When YRu4Si2 (#136) (partner: sapphire(0001), face: (1 0 0)) is calculated with DFT (r2SCAN), the interfacial work of adhesion to the α-alumina (0001) surface, computed with r2SCAN is 2.05 J/m2 and the Wad/W_coh on α-Al2O3(0001) (r2SCAN) is 0.39.

When TiV4WB2 (#38) (partner: MgO(001), face: (0 0 1)) is calculated with DFT (r2SCAN), the Wad on MgO(001) (r2SCAN) is 2.18 J/m2 and the W_adh/(2γ_film) on MgO(001) calculated with r²SCAN is 0.47.

We ran r2SCAN+rVV10 with HSE06 band edges on barium sulfide (100) deposited on copper indium oxide (01-12) and found that its VBO (BaS relative to CuInO2) is -0.370 eV and its CBO (BaS relative to CuInO2) is 1.01 eV.

When hexagonal boron nitride (0001) deposited on SrMg2N2(10-11) is calculated with r2SCAN+rVV10 with HSE06 band edges, the VBO (BN relative to SrMg2N2) is -3.57 eV and the CBO (BN relative to SrMg2N2) is -1.00 eV.